Calculated properties

Task: estimate the RPA@PBEsol result for hexagonal ZrWCrC (P-6m2) (remark: doubtful: it includes the strain energy of another functional's geometry).
Answer: formation energy 0.04 eV/atom

Q: What does GFN1-xTB (tight binding) give for a sheet of W3NbS7Se?
A: The density of states within about 0.2 eV of the Fermi level is 0.543 states/eV per atom.